DFT results

TiIr (Pnma); PET-OMat-S (machine-learned potential); K<sub>0</sub> 186 GPa